Simulation summary

PBEsol on HSE06 geometries predicts that the As_Al defect in 2H-AlN (charge -1, spin 1/2, about Cs symmetry, nucleus: N with 4 Al at 1.88 to 1.90 Å, 3.33 Å from the atom with the most spin, mean of 2 alike) (remark: this charge is never the stable one) has a ¹⁴N Fermi contact hyperfine constant of 5.37 MHz, a ¹⁴N dipolar HFCC A_dip (A∥ = A_iso + 2A_dip) of 0.83 MHz, a CQ(¹⁴N) of 0.13 MHz and a Voronoi atomic spin population ρ of 0.024 electrons.
r2SCAN gives Mg substituting for Ru at the Σ5 (310)[001] symmetric tilt grain boundary in CsCl-type RuAl (1.18 solute atoms per nm²) a min. Mg-Al interatomic distance, d_min of 2.50 Å, a min. Mg-Ru interatomic distance, d_min of 2.55 Å, a magnesium solute charge by Bader partitioning of 1.58 e and an additional expansion perpendicular to the boundary plane vs. the clean boundary of 0.04 Å.
transition-state theory on optB88-vdW//r²SCAN+rVV10 gives the reaction C5H9O2* + H* → tBuCOOH at a full inhibitor layer of pivalic acid (bound by tBuCOOH + OH* → C5H9O2* + H2O; 3.6 per nm²) on amorphous Al2O3 with 7.2×10¹⁴ OH/cm² (supercell area of 1.11 nm²) (remark: r2SCAN+rVV10 missed its lab check on layers' densities and losses; one patch of a glass that a learned potential made; the slab has a lower form) an Arrhenius Ea,fwd at 250 °C of 0.78 eV, a log10 k_fwd (k_fwd in s⁻¹) at 250 °C of 6.0, a common logarithm of the rate coefficient for the reverse process (per second) at 250 °C of 8.8, an Arrhenius activation energy for desorption of the gaseous product at 250 °C of 1.24 eV and a 250 °C desorption rate constant of the gaseous product, as log10(k/s⁻¹) of 6.3.
RPBE ΔSCF on r²SCAN+rVV10 geometries gives a Zn atom (in C2H5Zn; bonded to C, and to 3 Ru of the surface) of the adsorbed product of the step ZnEt2 → ZnEt* + Et* on bare Ru(0001) (coverage 0.99 per nm²) (remark: not checked against measurements; the product may have lower forms) a core-level Zn 2p3/2 binding-energy shift (relative to Zn bonded to 2 C in gaseous ZnEt2, after adding the adsorbate-free surface's work function) of -2.54 eV.